Calculated properties

RPBE ΔSCF on r2SCAN+rVV10 geometries gives a Mo atom (in ClMoO2; bonded to 2 O and Cl, and to N and Ta of the surface) of the adsorbed product of the step MoO2Cl2 → MoO2Cl* + Cl* on bare cubic TaN(100), distorted (coverage 0.65 per nm²) (remark: not checked against measurements; the thin slab distorts; the surface is metastable, as it has a lower form; the program warned about the relaxation's electronic state; the slab is probably too thin, so it may be 0.4 eV off; the product may have lower forms; less sure for a transition metal in a compound) a work-function-corrected Mo 3d5/2 BE shift (adsorbate-free surface Φ added) relative to Mo coordinated by 2 O and 2 Cl in gas-phase MoO2Cl2 of -7.48 eV. HSE06 ΔSCF on r2SCAN+rVV10 geometries predicts that a Mo atom (bonded to 6 C) of intact adsorbed Mo(CO)6 on fluorinated m-HfO2(001) with 7.6 bridging F/nm² (adsorbed at a surface density of 0.95 × 10¹⁴ per cm²) (remark: not checked against measurements; one of several forms of this termination; the surface is metastable, as it has a lower form; less sure for a transition metal in a compound) has a Mo 3d5/2 chemical shift relative to Mo bonded to 6 C in gas-phase hexacarbonylmolybdenum(0) of 0.15 eV.